r2SCAN run on As2 S1 Zr6 [C2/m] finished: mean atoms-in-molecules (AIM) charge on Zr = 0.90 e, mean atoms-in-molecules (AIM) charge on As = -1.84 e, mean atoms-in-molecules (AIM) charge on S = -1.73 e
r2SCAN+rVV10 run on PH4I [P4/nmm] finished: electric field gradient V_zz at I = 1.31 ×10²¹ V/m², asymmetry parameter of the electric field gradient at I = 0.00, magnitude of the I quadrupole coupling constant = 21.8 MHz, maximum iodine nuclear quadrupole resonance (NQR) frequency = 6.53 MHz
r2SCAN run on thulium cobalt silicide TmCoSi2 [Cmcm] finished: mean Bader basin volume V_Bader of Tm = 14.6 Å³, mean Bader basin volume V_Bader of Co = 14.7 Å³, mean Bader basin volume V_Bader of Si = 16.6 Å³
r2SCAN run on O6 P2 Pd1 [C2/c] finished: electron effective mass for density of states calculations = 5.3 m₀, effective density of states for electrons at T = 300 K = 3.1e+20 cm⁻³, energy distance from the lowest conduction band to the next = 0.06 eV, hole effective mass m_h* = 7.9 m₀, hole density-of-states effective mass = 17 m₀, effective density of states in the valence band at 300 K = 1.7e+21 cm⁻³
r2SCAN+rVV10 run on S3 Te1 Tl2 [Pnma] finished: electron effective mass for density of states calculations = 1.5 m₀, effective density of states for electrons at T = 300 K = 4.8e+19 cm⁻³, energy distance from the lowest conduction band to the next = 0.06 eV, hole effective mass m_h* = 0.73 m₀, hole density-of-states effective mass = 0.90 m₀, effective density of states in the valence band at 300 K = 2.2e+19 cm⁻³
r2SCAN + SOC run on Ge1 Se5 Sn4 [I4] finished: spin splitting of the valence band = 140 meV, spin splitting Δ_CB = 200 meV
r2SCAN run on intermetallic TaMnRuIr [F-43m] finished: magnetisation μ_0M = 0.95 T, spin polarization at the Fermi level = -20 %
r2SCAN+rVV10 run on O1 P1 S3 Tl3 [P63] finished: nearest-neighbour P–O distance = 1.54 Å, nearest-neighbour P–S distance = 2.05 Å, nearest-neighbour Tl–O distance = 2.73 Å
r2SCAN run on intermetallic ScHfCo [C2/m] finished: magnitude of the Hf quadrupole coupling constant = 665 MHz, maximum hafnium nuclear quadrupole resonance (NQR) frequency = 141 MHz, electric field gradient V_zz at Co = -4.82 ×10²¹ V/m², asymmetry parameter of the electric field gradient at Co = 0.75, magnitude of the Co quadrupole coupling constant = 49.0 MHz, maximum cobalt nuclear quadrupole resonance (NQR) frequency = 9.87 MHz
r2SCAN run on Ti2Ta2Rh [I4/mmm] finished: DOS(E_F) (with SOC) = 1.01 per eV per atom, cohesive energy per atom with spin-orbit coupling (SOC) = 6.27 eV/atom
r2SCAN + SOC run on TaMnFeCo [F-43m] finished: tantalum orbital moment m_orb for S ∥ a = -0.003 Bohr magnetons, manganese orbital moment m_orb for S ∥ a = 0.010 Bohr magnetons, iron orbital moment m_orb for S ∥ a = 0.014 Bohr magnetons, cobalt orbital moment m_orb for S ∥ a = 0.051 Bohr magnetons
r2SCAN run on hafnium ruthenium aluminum germanide Hf3RuAl3Ge2 [P-62m] finished: Hf 5d partial density of states at the Fermi level per eV per Hf atom = 0.97, Ru 4d partial density of states at the Fermi level per eV per Ru atom = 0.56, Al 3p partial density of states at the Fermi level per eV per Al atom = 0.18, Ge 4s partial density of states at the Fermi level per eV per Ge atom = 0.012, Ge 4p partial density of states at the Fermi level per eV per Ge atom = 0.10
r2SCAN run on titanium vanadium carbide TiV5C6 [C2/m] finished: ρλ product along the least favorable axis = 11.2 ×10⁻¹⁶ Ω m²
r2SCAN run on silver gold oxide Ag4AuO4 [I4/m] finished: spectral extent of optical hyperbolicity = 0.09 eV, mean interband ε″ (800–2500 nm) = 2.9
r2SCAN+rVV10 run on rubidium sodium neptunium sulfide RbNa2Np3S8 [Cm] finished: formation energy = -1.57 eV/atom
r2SCAN run on intermetallic V2MoRh3 [P4/mmm] finished: CIELAB lightness L* = 86, CIE 1976 a* coordinate = -1, b* (CIELAB color) = 1, C*_ab = 1